Computed values

| formula | method | theoretical band gap [eV] |
|---|---|---|
| double perovskite Ba2ScNbO6 | hybrid DFT (HSE06) | 4.10 |